Simulation summary

We ran r2SCAN+rVV10 on amorphous Al75Hf25 oxide (remark: a learned potential made the glass) and found that its optical dielectric constant is 3.22 and its static dielectric constant is 10.7.

We ran r2SCAN+rVV10 on a-TiO₂-HfO₂-Al₂O₃ (molar ratio 43.8:37.9:18.3) (remark: a learned potential made the glass) and found that its vibrational specific heat (harmonic, T = 100 K) is 0.159 J g⁻¹ K⁻¹, its vibrational specific heat (harmonic, T = 150 K) is 0.257 J g⁻¹ K⁻¹, its vibrational specific heat (harmonic, T = 200 K) is 0.338 J g⁻¹ K⁻¹, its vibrational specific heat (harmonic, T = 250 K) is 0.402 J g⁻¹ K⁻¹, its vibrational specific heat (harmonic, T = 300 K) is 0.449 J g⁻¹ K⁻¹ and its vibrational specific heat (harmonic, T = 400 K) is 0.512 J g⁻¹ K⁻¹.